Computed values

Task: estimate the HSE06 on r²SCAN geometries result for an In atom (bonded to 5 O; 2.61 Å from the defect) at interstitial H (charge +1; as a hydroxyl; nearest metals Zn at 2.2 Å, Ga at 2.3 Å, In at 2.4 Å, In at 2.6 Å and Zn at 2.7 Å) in InGaZnO$_{4}$ in the amorphous phase (remark: such values missed their lab check, which had only other elements; a learned potential made the glass).
Answer: ¹¹⁵In nuclear quadrupole coupling constant (C_Q) 179 MHz